First-principles data

With rev-vdW-DF2, we obtain for SiH3OC(CH3)(CHC(CH3)(O)) adsorbed on Mo(111) (remark: a lower, chelated state may have been missed) a nearest surface Mo distance from adsorbate C of 2.29 angstrom, a nearest surface Mo distance from adsorbate O of 2.10 angstrom, a nearest surface Mo distance from adsorbate Si of 2.51 angstrom, a nearest surface Mo distance from adsorbate H of 1.86 angstrom, a longest C-C bond length in the adsorbate of 1.51 angstrom and a largest C-O bond length inside the adsorbate of 1.40 angstrom.